Si_3≡Si• with added NH$_{2}$ near the interface of Al$_{2}$O$_{3}$ on Si(001), 0.9 Å into the Si from interface 1, the upper (001) face of Si against Al2O3 by HSE06 (remark: one site in one model; the site was built around H, so may be tight; a lower structure may be missing; the passivant also bonds to other atoms; its depth differs with its charge; not checked against measurements) -> binding energy (positive if bound) relative to a free NH$_{2}$ radical, charge 0 before and after 3.69 eV, E$_{bind}$ (> 0 for bound) with respect to free NH$_{2}$•, E$_{F}$ at VBM(Si) 3.64 eV, NH$_{2}$-radical binding energy, positive if bound, Fermi level at the gap center of Si 3.69 eV, ΔE$_{b}$ (positive if bound) vs. free •NH$_{2}$, E$_{F}$ = E$_{c}$ of Si 3.16 eV
zinc-blende GeSi in F-43m, interstitial Pt, ordered model, neutral by r²SCAN (remark: rough, as an atom is too loosely held to be harmonic) -> Pt–Si stretching force constant for the 3 nearest Si neighbors 5.6 eV/Å², Pt–Ge stretching force constant for the 3 nearest Ge neighbors 5.4 eV/Å²
Ti$_{5}$Si$_{3}$ thermal ALD with alternating TiF$_{4}$ and Si$_{2}$H$_{6}$ pulses, TiF$_{4}$ first, on Ti$_{5}$Si$_{3}$(0001) with mixed Si–Ti termination, doses: 10 Pa for 2 s then 100 Pa for 10 s, with 5 s purges by a mean-field microkinetic model on rev-vdW-DF2 (worse than guessing on published processes) (remark: this model missed its lab check; some by-products' volatility is assumed; self-limited growth, off the film's composition) -> net growth per cycle of silicon at a deposition temperature of 300 °C 6.7 atoms/nm², net growth per cycle of titanium at a deposition temperature of 300 °C 3.3 atoms/nm²
S adatom on Ir(100) by PBEsol (remark: the same calculation in r2SCAN+rVV10 missed its lab check on barriers) -> lowest hopping diffusion barrier 1.010 eV
rutile germania, substitutional iron impurity at the germanium site, net spin 2 μB at charge 0 and 3 μB at charge -1, in a metastable form at charge -1 by DD-r2SCAN (remark: a lower electronic state was found; such barriers missed their lab check, and real ones can be far lower) -> E$_{b}$,n (classical, CC diagram, q = 0 before capture) 0.53 eV, non-radiative electron-capture barrier by Marcus theory, starting from charge state 0 0.65 eV, classical hole trapping barrier from configuration-coordinate potential energy curves, defect charge -1 before capture 0.28 eV, Marcus barrier for hole capture in charge state -1 0.20 eV
indium zinc oxide (amorphous, 1 In per 1 Zn), In atom (bonded to 5 O; 2.72 Å from the defect) at interstitial H (charge +1; as a hydroxyl; nearest metals Zn at 2.5 Å, Zn at 2.5 Å, Zn at 2.5 Å, In at 2.7 Å and In at 2.8 Å) by HSE06 on r2SCAN geometries (remark: such values missed their lab check, which had only other elements; a learned potential made the glass; includes a lasting rearrangement of the glass) -> C_Q(¹¹⁵In) 212 MHz
AlAs (space group F-43m) doped with 6.8×10²⁰ cm⁻³ Si occupying 3.12% of the As sublattice, periodic array of neutral dopants, at the undoped r2SCAN lattice, no spin-orbit coupling by LAK on r2SCAN geometries (remark: not checked against measurements) -> E(lowest split CBM level, doped) − E$_{CBM}$(undoped) 0.026 eV, Bloch spectral weight of the lowest-lying level of the split CB edge 67 %, doping-induced energy shift of the second level from the bottom of the split CB edge manifold 0.066 eV, spectral weight of the second-lowest CBM-derived level 33 %
hydroxylated (101) face of α-cristobalite SiO$_{2}$ with 4.9 OH nm⁻² present as single silanols, band of the O-H stretch of OH bonded to Si (the higher in wavenumber of 2 such; one mode per cell) at the reacting site after the step O-SiMe3* + Si2Cl6 → O-Si(SiCl3)Cl2* + SiMe3Cl (earlier: SiMe3(NMe2) binds at O-H and loses NMe2 as HNMe2; SiCl3 = trichlorosilyl), 1.6 nm² cell by PBEsol (remark: not checked against measurements; the product may have lower forms) -> I$_{IR}$ per cell (E ⊥ surface) 74 km/mol
WSSe/WSSe bilayer in AbA AbA stacking whose lower layer has its Se side up and upper layer its Se side down, sequence S-W-Se then Se-W-S from the bottom, under a vertical pressure of 4 GPa, sites lettered from the bottom, anions in capitals by r2SCAN+rVV10 (remark: not checked against measurements) -> H − H(AbA BcB) 180.95 meV per unit cell, vertical distance between the nearest atomic planes of adjacent layers 3.487 angstrom
ZrO$_{2}$/SiO$_{2}$ gate stack on Si(001), Si atom (bonded to 1 O at 1.65 Å and 3 Si at 2.38 to 2.49 Å; 1.3 Å from the defect's centre; 0.4 Å into the Si from the Si/SiO2 interface at the channel's upper face) at an O vacancy (charge 0; 0.1 Å into the amorphous SiO2 from the Si/SiO2 interface at the channel's upper face) in a stack by HSE06 ΔSCF (remark: atoms' shifts narrowly missed their lab check; one small model of the interface; the frozen core made Si's shifts 12% too large in test molecules) -> Si 2p core-level shift relative to the same atom in the defect-free structure -0.61 eV
short-circuited RuO$_{2}$(100)/Pca2_1-Hf$_{0.5}$Zr$_{0.5}$O$_{2}$(001)/RuO$_{2}$(100) heterostructure with each electrode terminated by its O plane, 8 cation planes thick, ordered alloy, rutile RuO2 strained to fit the film, abrupt single-domain model, polarization counted from cubic fluorite, with 1 O removed for each outermost cation at its top interface, polarized away from the top interface, at the interface that the polarization points away from by r2SCAN+rVV10 (remark: not checked against measurements; an electrode reconstructed; the film reconstructed here) -> areal density of Zr(film)–O(electrode) contacts 8.8 per nm², shortest Zr(film)–O(electrode) distance 2.01 angstrom, ⟨d⟩ of Zr(film)–O(electrode) contacts 2.17 angstrom, areal density of Hf(film)–O(electrode) contacts 7.6 per nm², shortest Hf(film)–O(electrode) distance 2.04 angstrom, ⟨d⟩ of Hf(film)–O(electrode) contacts 2.06 angstrom
porous OSG low-k dielectric (SiCOH) with Si:CH3 = 3:2 (represented by Si$_{27}$C$_{18}$O$_{45}$H$_{54}$), reaction Si-O + H2S → Si-SH + H-O of one molecule with one Si-O bond, at one 1.63 Å bond picked for a low transition state, with the attacked Si bonded to 3 O and 1 C, and the leaving O to 2 Si at an angle of 144° to the bond by rev-vdW-DF2 on r2SCAN+rVV10 geometries (remark: the same calculation in r2SCAN+rVV10 missed its lab check on reaction energies; the glass is a bond-switching model) -> ΔE$_{rxn}$ (vs. free molecule + empty glass, negative = favourable) 0.29 eV
hafnon (hafnium silicate), substitutional lanthanum impurity at the hafnium site, charge 0, spin 1/2, about C1 symmetry, nucleus: Si with 4 O at 1.59 to 1.65 Å, 1.65 Å from the atom with the most spin by r2SCAN on HSE06 geometries (remark: the defect's images may have set the spin's place) -> Voronoi spin population of the atom -0.009 electrons
hydroxyl-covered (0001) face of alpha-Al$_{2}$O$_{3}$ with 15.3 bridged OH groups/nm², band of the O-H stretch of hydrogen-bonded OH bonded to two Al (the 2nd highest in wavenumber of 4 such; one mode per cell) at the reacting site after the step O-H* + (O)2HfCl2* → (O)3HfCl* + HCl (earlier: HfCl4 binds at O-H and loses Cl as HCl, then the grafted group loses Cl as HCl to another O-H), 1.4 nm² cell by r2SCAN+rVV10 (remark: such values missed their lab check in r2SCAN+rVV10; the product may have lower forms; rough for a hydrogen-bonded group) -> anharmonic wavenumber ν̃_anh (Morse approximation) 3564 cm^-1
the reaction AlH(CH3)2* → AlH(CH3)* + CH3* on Al/Ir-terminated IrAl(110) precovered with 7.8 Cl per nm², 1.02 nm² cell by harmonic transition-state theory on optB88-vdW//rev-vdW-DF2 (remark: the same calculation in rev-vdW-DF2 missed its lab check on clean surfaces' barriers; the saddle has no imaginary mode on a rigid slab; the surface itself rearranges; the layer rearranges into a higher form than its reference, and a lower one may exist; the barrier may be too low, as DFT didn't follow the whole path; any barrier to entering the layer is left out) -> log10 of the reactive sticking probability at 300 °C, assuming no blocking by the layer 0.0
the reaction SiH3N(CH3)2* → SiH2N(CH3)2* + H* on Ni/Si-terminated NiSi(111) precovered with 2.6 PF3 per nm², 1.16 nm² cell by harmonic transition-state theory on r2SCAN+rVV10//rev-vdW-DF2 (remark: the same calculation in rev-vdW-DF2 missed its lab check on clean surfaces' barriers; the saddle has no imaginary mode on a rigid slab; the layer rearranges into a higher form than its reference, and a lower one may exist; may be too fast, as any rise to the separated fragments isn't counted) -> log10 of the reactive sticking probability at 300 °C, assuming no blocking by the layer 0.0